Calculations on the gas-phase dissociative electron attachment e⁻ + SiF(OMe) → SiF⁻ + OCH3 with ωB97M-V//ωB97X-D3(BJ) (remark: not checked against measurements) yield a reaction threshold energy from thermochemistry at 0 K of 4.25 eV.

With B2GP-PLYP-D3(BJ)//ωB97X-D3(BJ), we obtain for the appearance of H⁺ from gaseous GeH2(AsH3) under electron impact (co-products: GeH(AsH3) + 2 e⁻) (remark: not checked against measurements) a reaction threshold energy from thermochemistry at 0 K of 16.44 eV.

With B2GP-PLYP-D3(BJ)//ωB97X-D3(BJ), we obtain for the gas-phase dissociative ionization e⁻ + Ru(Me-amd) → Ru + Me-amd⁺ (rearranged) + 2 e⁻ (Me-amd: N,N'-dimethylacetamidinato) (remark: not checked against measurements; a ground state's spin is unsure; an atom's spin-orbit lowering may be too small) a reaction threshold energy from thermochemistry at 0 K of 11.06 eV.

Calculations on the gas-phase dissociative ionization e⁻ + SnMe2(SiH3) → SnMe2 + SiH3⁺ + 2 e⁻ with PBE0-D3(BJ)//ωB97X-D3(BJ) (remark: not checked against measurements) yield a reaction threshold energy from thermochemistry at 0 K of 9.92 eV.

With B2GP-PLYP-D3(BJ)//ωB97X-D3(BJ), we obtain for electron-impact ion-pair formation from gas-phase CrOCl2 giving CrCl2⁺ and O⁻ (remark: not checked against measurements; spin-contaminated) a reaction threshold energy from thermochemistry at 0 K of 13.07 eV.

Calculations on the gas-phase dissociative ionization e⁻ + SiBr4 → SiBr3 + Br⁺ + 2 e⁻ with PBE0-D3(BJ)//ωB97X-D3(BJ) (remark: not checked against measurements) yield a reaction threshold energy from thermochemistry at 0 K of 15.43 eV.

With ωB97M-V//ωB97X-D3(BJ), we obtain for dissociative electron capture by BO yielding B⁻ + O in the gas phase (remark: not checked against measurements) a reaction threshold energy from thermochemistry at 0 K of 7.94 eV.

Calculations on the appearance of O⁺ from gaseous ReOF3 under electron impact (co-products: ReF3 + 2 e⁻) with B2GP-PLYP-D3(BJ)//ωB97X-D3(BJ) (remark: not checked against measurements) yield a reaction threshold energy from thermochemistry at 0 K of 20.00 eV.

With PBE0-D3(BJ)//ωB97X-D3(BJ), we obtain for electron-impact ion-pair formation from gas-phase WOI2 giving WOI⁺ and I⁻ (remark: not checked against measurements) a reaction threshold energy from thermochemistry at 0 K of 8.60 eV.

With PBE0-D3(BJ)//ωB97X-D3(BJ), we obtain for the gas-phase dissociative electron attachment e⁻ + SbEtCl2 → SbEtCl⁻ + Cl (remark: not checked against measurements) a reaction threshold energy from thermochemistry at 0 K of 2.11 eV.

Calculations on the process AlS(g) + e⁻ → Al(g) + S⁺(g) + 2e⁻ with r2SCAN-D4//ωB97X-D3(BJ) (remark: not checked against measurements) yield a reaction threshold energy from thermochemistry at 0 K of 14.77 eV.

With r2SCAN-D4//ωB97X-D3(BJ), we obtain for the appearance of F⁺ from gaseous SnF3Br under electron impact (co-products: SnF2Br + 2 e⁻) (remark: not checked against measurements) a reaction threshold energy from thermochemistry at 0 K of 22.01 eV.

Calculations on the gas-phase dissociative ionization e⁻ + SiEtCl3 → SiEtCl2 + Cl⁺ + 2 e⁻ with CCSD(T)//ωB97X-D3(BJ) (remark: not checked against measurements) yield a reaction threshold energy from thermochemistry at 0 K of 17.71 eV.

Calculations on the gas-phase ion-pair formation e⁻ + SiBr4 → SiBr3⁺ + Br⁻ + e⁻ with r2SCAN-D4//ωB97X-D3(BJ) (remark: not checked against measurements) yield a reaction threshold energy from thermochemistry at 0 K of 8.03 eV.

With B2GP-PLYP-D3(BJ)//ωB97X-D3(BJ), we obtain for the gas-phase dissociative ionization e⁻ + WCl(OH) → W(OH) + Cl⁺ + 2 e⁻ (remark: not checked against measurements; a ground state's spin is unsure) a reaction threshold energy from thermochemistry at 0 K of 17.84 eV.

Calculations on the gas-phase dissociative electron attachment e⁻ + Ga(CH2SiMe3)Cl2 → Ga(CH2SiMe3)Cl⁻ + Cl with B2GP-PLYP-D3(BJ)//ωB97X-D3(BJ) (remark: not checked against measurements) yield a reaction threshold energy from thermochemistry at 0 K of 2.35 eV.

With PBE0-D3(BJ)//ωB97X-D3(BJ), we obtain for the gas-phase ion-pair formation e⁻ + ScFCl2 → ScFCl⁺ + Cl⁻ + e⁻ (remark: not checked against measurements) a reaction threshold energy from thermochemistry at 0 K of 8.71 eV.

Calculations on the gas-phase dissociative electron attachment e⁻ + AlMe2(nPr) → AlMe2 + nPr⁻ with r2SCAN-D4//ωB97X-D3(BJ) (remark: not checked against measurements) yield a reaction threshold energy from thermochemistry at 0 K of 3.23 eV.

With ωB97M-V//ωB97X-D3(BJ), we obtain for the gas-phase DEA reaction AuI2 + e⁻ → AuI + I⁻ (remark: not checked against measurements; includes a large, rough spin-orbit shift) a reaction threshold energy from thermochemistry at 0 K of -1.31 eV.

With CCSD(T)//ωB97X-D3(BJ), we obtain for electron attachment to an isolated ReO2(OH) molecule with dissociation into neutral ReO2 and the OH⁻ anion (remark: not checked against measurements; some of this molecule's thresholds have a large triples correction) a reaction threshold energy from thermochemistry at 0 K of 3.44 eV.

With PBE0-D3(BJ)//ωB97X-D3(BJ), we obtain for the gas-phase DEA reaction ScOCl + e⁻ → ScO + Cl⁻ (remark: not checked against measurements) a reaction threshold energy from thermochemistry at 0 K of 1.19 eV.

Calculations on the gas-phase dissociative electron attachment e⁻ + MgH(OiPr) → Mg(OiPr) + H⁻ with r2SCAN-D4//ωB97X-D3(BJ) (remark: not checked against measurements) yield a reaction threshold energy from thermochemistry at 0 K of 2.14 eV.

With ωB97M-V//ωB97X-D3(BJ), we obtain for electron attachment to an isolated SiH3SiH molecule with dissociation into neutral SiH and the SiH3⁻ anion (remark: not checked against measurements) a reaction threshold energy from thermochemistry at 0 K of 1.23 eV.

With ωB97M-V//ωB97X-D3(BJ), we obtain for dissociative ionization of gaseous RhH(OAc)2 by electron impact to give RhH(OAc), rearranged OAc⁺ and 2 outgoing electrons (remark: not checked against measurements) a reaction threshold energy from thermochemistry at 0 K of 11.73 eV.